First-principles data

Ag₂ZnSiTe₄ (space group I4̄, tetragonal) was studied in r2SCAN+rVV10, where its shear modulus equals 17 GPa and its Young's modulus equals 45 GPa. KPt₂S₃ (space group R3̄m, rhombohedral) was studied in r2SCAN meta-GGA, where its net magnetic moment equals 0.00 μB/atom. a (110)-oriented Zr₂TiO₆ surface (space group P4₂/mnm, tetragonal) was studied in r2SCAN meta-GGA, where its surface energy equals 0.83 J/m2. Within an NMR calculation (GIPAW in r2SCAN-L), Al₂CS (space group I4̄2d, tetragonal) is found to have a span of ¹³C's shielding of 14.2 ppm. Within HSE06 hybrid DFT, KTbTe₄ (space group P4/nbm, tetragonal) is found to have a density of 5.71 g/cm³ and an energy above competing phases of -15 meV/atom. Within HSE06, on the structure from r2SCANh, of the electrons alone, at long wavelengths, eulytite-type bismuth germanate is found to have a refractive index in HSE06 of 1.989 and a birefringence in HSE06 of 0.000. When it is measured, the refractive index is 2.07 (single crystal, at 850 nm). Within HSEsol, Cs₅Te₃ (space group I4/m, tetragonal) is found to have an electronic permittivity of 4.16, a lowest optical vibration at Γ of 28 cm⁻¹ and a highest vibration at Γ, with the longitudinal shift of 180 cm⁻¹. Within r2SCAN meta-GGA, a (013)-oriented LiSrIn₄ surface (space group Immm, orthorhombic) is found to have a work function of 3.27 eV. Within r2SCAN+rVV10, Sc₃Rh₄ (space group R3̄, rhombohedral) is found to have a density of 8.18 g/cm³, an energy above competing phases of 26 meV/atom, a cohesive energy of 6.05 eV/atom and a states at Fermi level of 0.56 per eV per atom. Within r2SCAN+U+rVV10, without spin-orbit coupling, over all directions, Ba₂TiOF₆ (space group Cc, monoclinic) is found to have a mean electron effective mass of 4.02 m_e. Ag₂HgSiTe₄ (space group I4̄2m, tetragonal) was studied in HSEsol, where its theoretical least direct gap equals 0.67 eV, its theoretical band gap with spin-orbit coupling equals 0.43 eV, its density equals 6.52 g/cm³ and its energy above competing phases equals -6 meV/atom. Within r2SCAN+rVV10, from the Fermi surface, Ti₄As₃ (space group I4̄3d, cubic) is found to have a mean plasma frequency of 2.55 eV.